First-principles data

Formula, Theory, Remark, "Distance from the Fe atom to its nearest neighbour, Se (charge +1) [Å]", Bader charge of the Fe atom (charge +1) [e], "Distance from the Fe atom to its nearest neighbour, Se (charge -1) [Å]", Bader charge of the Fe atom (charge -1) [e], Net spin moment (charge -2) [μB], "Distance from the Fe atom to its nearest neighbour, Se (charge -2) [Å]"
Fe substitutional at the W site of freestanding single-layer 2H-WSe2, HSE06, "such sites, shapes and spins missed their lab check", 2.46, 0.88, 2.55, 1.04, 4, 2.54